DFT results

tetragonal Mo$_2$Si in I4/mcm, (112) surface by r2SCAN meta-GGA => surface energy 2.48 J/m2
BaMg3Ag2 in P6/mmm, (0001) surface by r2SCAN meta-GGA => surface energy 0.72 J/m2
tetragonal Bi$_2$PtBa$_4$ in I$\bar{4}$2d, (103) surface by r²SCAN+rVV10 (remark: may be polar) => surface energy 0.60 J/m2
double perovskite TiMgNd$_2$O$_6$, (010) surface by r²SCAN+rVV10 => surface energy 1.60 J/m2
cubic Sn$_2$Rb$_2$S$_3$ in I2$_1$3, (110) surface by r²SCAN+rVV10 => surface energy 0.30 J/m2
monoclinic Y$_2$Si$_2$O$_7$ in P2$_1$/m, (011) surface by r2SCAN meta-GGA => surface energy 1.17 J/m2
orthorhombic ordered Na$_{0.5}$Li$_{1.5}$BeF$_4$ in Pmma, (001) surface by r2SCAN meta-GGA => surface energy 0.34 J/m2
monoclinic Bi$_2$O$_9$Se$_2$ in C2/m, (001) surface by r2SCAN meta-GGA => surface energy 0.29 J/m2